formula; symmetry; system; theory; remark; result
MoCr4Mg; No. 216; -; r²SCAN; -; "electronic density of states near the Fermi level (within about 0.2 eV) 0.418 states/eV per atom; GH 94.85 GPa; Young's modulus E in the Hill approximation 247.7 GPa; single-crystal elastic constant C11 320.0 GPa; single-crystal elastic constant C12 159.2 GPa; single-crystal elastic constant C44 105.9 GPa"
Nb3GaN; No. 63; +1.6% (001) biaxial strain, out-of-plane dimension fixed; optB88-vdW; -; electronic density of states near the Fermi level (within about 0.2 eV) 0.498 states/eV per atom
CoSc2O; No. 166; [0001] axis strained uniaxially by -2%; HSE06; -; "electronic density of states near the Fermi level (within about 0.2 eV) 0.453 states/eV per atom; average electron speed at the Fermi level 4.559 10⁵ m/s; energy difference ΔE with respect to the unstrained lattice 3.870 meV/atom; axial stress under uniaxial loading (tensile positive) -4.256 GPa"
CoFe2Se4; No. 12; -; HSE06; -; "electronic density of states near the Fermi level (within about 0.2 eV) 0.268 states/eV per atom; spin polarization near the Fermi level 95.27 %; maximum site-projected spin moment 3.356 μ_B"
ruthenium disulfide (RuS2); No. 136; -; WC; -; electronic density of states near the Fermi level (within about 0.2 eV) 0.396 states/eV per atom
RuO2; P42/mnm; -3% biaxial strain in the (001) plane; r²SCAN+rVV10; -; electronic density of states near the Fermi level (within about 0.2 eV) 0.464 states/eV per atom
alpha-Sr2VO4; -; -1.5% isotropic strain within the (100) plane; PBEsol+SOC; -; "electronic density of states near the Fermi level (within about 0.2 eV) 0.335 states/eV per atom; maximum site-projected spin moment 0.755 μ_B; magnitude of the largest atomic orbital magnetic moment 0.023 μ_B"
Zr3PtNiAgAl3; No. 174; -; MS2; -; electronic density of states near the Fermi level (within about 0.2 eV) 0.601 states/eV per atom
BaVMnP2; No. 119; -; PBEsol; doubtful; "electronic density of states near the Fermi level (within about 0.2 eV) 0.606 states/eV per atom; spin polarization near the Fermi level -31.96 %; maximum site-projected spin moment 2.061 μ_B"
Ti2CuAl2; I4mm; -2% biaxial strain in the (001) plane; vdW-DF3-opt1; -; electronic density of states near the Fermi level (within about 0.2 eV) 0.681 states/eV per atom
DyCuNiGe2; No. 119; -; PBEsol; -; "electronic density of states near the Fermi level (within about 0.2 eV) 1.863 states/eV per atom; spin polarization near the Fermi level -76.37 %; maximum site-projected spin moment 4.644 μ_B"
TaSn; No. 216; -; mBEEF; -; "electronic density of states near the Fermi level (within about 0.2 eV) 1.077 states/eV per atom; average electron speed at the Fermi level 3.020 10⁵ m/s"
TiCrAl6; P4/mmm; -; r²SCAN; -; "electronic density of states near the Fermi level (within about 0.2 eV) 0.353 states/eV per atom; spin polarization near the Fermi level -26.61 %; maximum site-projected spin moment 2.802 μ_B"
ZnSb2; No. 164; keeping the CdSb2 lattice; HSEsol; -; "electronic density of states near the Fermi level (within about 0.2 eV) 0.350 states/eV per atom; average electron speed at the Fermi level 9.346 10⁵ m/s"
diiron silicide (Fe2Si); No. 189; -; TM; -; "electronic density of states near the Fermi level (within about 0.2 eV) 0.514 states/eV per atom; spin polarization near the Fermi level -48.54 %; maximum site-projected spin moment 2.249 μ_B"
Ti6AlPb; P-6m2; -; PBEsol; doubtful: the average over energy may be far from the value at the Fermi level itself, and can even change the other way; electronic density of states near the Fermi level (within about 0.2 eV) 0.904 states/eV per atom
Ti2FeCo; No. 123; keeping the Ti2FeIr lattice; PBEsol; -; "electronic density of states near the Fermi level (within about 0.2 eV) 0.740 states/eV per atom; average electron speed at the Fermi level 2.924 10⁵ m/s; spin polarization near the Fermi level 44.25 %; maximum site-projected spin moment 0.865 μ_B; MCA energy (positive for easy-axis anisotropy) -0.001 meV/atom; magnetocrystalline anisotropy constant K (K > 0 for an easy axis) -0.010 MJ/m³"
MnRhTe; No. 216; -; PBEsol+SOC; -; "electronic density of states near the Fermi level (within about 0.2 eV) 0.423 states/eV per atom; maximum site-projected spin moment 3.725 μ_B; magnitude of the largest atomic orbital magnetic moment 0.035 μ_B"
MnFeCo3PtNi2; No. 10; +1.2% isotropic strain within the (001) plane; PBEsol; -; "electronic density of states near the Fermi level (within about 0.2 eV) 1.105 states/eV per atom; spin polarization near the Fermi level -20.52 %; maximum site-projected spin moment 2.999 μ_B; energy difference ΔE with respect to the unstrained lattice 3.903 meV/atom; half-trace of the in-plane stress tensor (compression negative) 4.735 GPa"
TiNbSn2As2; No. 99; -; AM05; -; electronic density of states near the Fermi level (within about 0.2 eV) 0.333 states/eV per atom
TiCo3Al5; No. 44; -; PBEsol; -; electronic density of states near the Fermi level (within about 0.2 eV) 0.619 states/eV per atom
Hf5In4Al; No. 123; -; PBEsol; -; electronic density of states near the Fermi level (within about 0.2 eV) 0.717 states/eV per atom
Sr2TaO4; No. 139; [100] axis strained uniaxially by -1.5%; r²SCAN; -; "electronic density of states near the Fermi level (within about 0.2 eV) 0.359 states/eV per atom; energy difference ΔE with respect to the unstrained lattice 3.145 meV/atom; axial stress under uniaxial loading (tensile positive) -4.284 GPa"
YPdSn2; P4/nmm; -; r²SCAN; -; electronic density of states near the Fermi level (within about 0.2 eV) 0.490 states/eV per atom
Pb2Cu2CoO2S2; I4/mmm; -; MS0; doubtful: the cells may be in different spin or electronic states, so their differences needn't come from the stated change; "electronic density of states near the Fermi level (within about 0.2 eV) 0.224 states/eV per atom; spin polarization near the Fermi level -68.74 %; maximum site-projected spin moment 2.082 μ_B"
Pd5NiGe4; No. 6; [100] axis strained uniaxially by -0.75%; PBEsol; -; "electronic density of states near the Fermi level (within about 0.2 eV) 0.205 states/eV per atom; energy difference ΔE with respect to the unstrained lattice 0.225 meV/atom; axial stress under uniaxial loading (tensile positive) -0.504 GPa"
CrCo2; No. 8; -; PBEsol; -; "electronic density of states near the Fermi level (within about 0.2 eV) 1.307 states/eV per atom; spin polarization near the Fermi level 3.85 %; maximum site-projected spin moment 0.472 μ_B"
Mg5PrY2; No. 139; -; PBEsol; -; "electronic density of states near the Fermi level (within about 0.2 eV) 2.521 states/eV per atom; spin polarization near the Fermi level 67.55 %; maximum site-projected spin moment 2.091 μ_B"
TaCo; P4/mmm; on the lattice of TaPd; r²SCAN; -; "electronic density of states near the Fermi level (within about 0.2 eV) 1.011 states/eV per atom; average electron speed at the Fermi level 4.205 10⁵ m/s; spin polarization near the Fermi level -17.65 %; single-crystal elastic constant C11 163.6 GPa; single-crystal elastic constant C12 90.26 GPa; single-crystal elastic constant C13 213.4 GPa"
MnCoPt2Ni2; P2/m; -; PBEsol+SOC; -; "electronic density of states near the Fermi level (within about 0.2 eV) 1.224 states/eV per atom; maximum site-projected spin moment 3.191 μ_B; magnitude of the largest atomic orbital magnetic moment 0.047 μ_B"
YHfFe2CGe2; No. 8; under 5 GPa pressure; r²SCAN; -; electronic density of states near the Fermi level (within about 0.2 eV) 0.453 states/eV per atom
TiRu2Pt; P4/mmm; -; PBEsol; -; "electronic density of states near the Fermi level (within about 0.2 eV) 1.023 states/eV per atom; average electron speed at the Fermi level 4.099 10⁵ m/s"